## two-atom system of uncharged Al and Re in free space, lowest electronic state found, positive if the Re end is positive
scalar-relativistic r²SCAN results
dipole at 0.6 Å internuclear separation: 3.91 D
dipole at 0.7 Å internuclear separation: 3.01 D
dipole at 0.8 Å internuclear separation: 1.83 D
dipole at 0.9 Å internuclear separation: 0.77 D
dipole at 1 Å internuclear separation: 0.34 D
dipole at 1.1 Å internuclear separation: 0.34 D

## gaseous GaMe2(NSi2H6), name: (disilylamido)dimethylgallium
ωB97M-V without VV10//ωB97X-D3(BJ) results
μ_tot: 1.92 D

## two-atom system of uncharged Rb and Cd in free space, lowest electronic state found, positive if the Cd end is positive
scalar-relativistic r²SCAN results
dipole at 2.2 Å internuclear separation: -7.54 D
dipole at 2.4 Å internuclear separation: -7.61 D
dipole at 2.6 Å internuclear separation: 0.54 D
dipole at 2.8 Å internuclear separation: 0.05 D
dipole at 3 Å internuclear separation: -0.41 D
dipole at 3.25 Å internuclear separation: -0.91 D

## gaseous Ru(C18H24) (C18H24 has SMILES CC(C)C(c1ccc[cH-]1)C([c-]1cccc1)C(C)C), from the crystal with space group P21, 2 formula units per primitive cell
rev-vdW-DF2 results
total dipole moment μ_tot: 1.36 D
⟨Ru–C⟩: 2.174 Å

## gaseous SnF2, the monomer of Sn2F4, from the crystal with space group C2/c, 4 formula units per primitive cell
rev-vdW-DF2 results
total dipole moment μ_tot: 3.89 D
lowest harmonic frequency: 178 cm^-1

## gaseous LaCp2(SiMe3)
PBE0-D3(BJ) results
molecular dipole: 4.80 D
orbital energy of the HOMO: -4.95 eV
calculated E_gap (HOMO-LUMO): 3.49 eV
zero-point vibrational energy (ZPVE): 728.1 kJ/mol
entropy at 298 K and standard pressure: 587 J/(mol K)
harmonic ν̃ of the most intense IR band: 788 cm^-1

## gaseous WO2(OH), name: hydroxodioxotungsten
ωB97M-V without VV10//ωB97X-D3(BJ) results
μ_tot: 3.97 D

## gaseous Mg(acac)2(OMe2), acac: acetylacetonato
PBE0-D3(BJ) results
molecular dipole: 2.71 D
orbital energy of the HOMO: -6.18 eV
calculated E_gap (HOMO-LUMO): 5.44 eV
zero-point vibrational energy (ZPVE): 808.8 kJ/mol
entropy at 298 K and standard pressure: 668 J/(mol K)
harmonic ν̃ of the most intense IR band: 1664 cm^-1

## gaseous PtH(SiHCl2)Cl2(CO)
ωB97X-D3(BJ) results
remark: a species has a lower, rearranged form
μ_tot: 4.38 D

## gaseous RuOF4
ωB97X-D3(BJ) results
μ_tot: 2.36 D

## gaseous Al(OAc), name: (acetato)aluminium
ωB97M-V without VV10//ωB97X-D3(BJ) results
μ_tot: 2.38 D

## gaseous SiMe(OH)3
PBE0-D3(BJ) results
molecular dipole: 1.40 D
orbital energy of the HOMO: -8.76 eV
calculated E_gap (HOMO-LUMO): 8.32 eV
zero-point vibrational energy (ZPVE): 210.2 kJ/mol
entropy at 298 K and standard pressure: 358 J/(mol K)
harmonic ν̃ of the most intense IR band: 976 cm^-1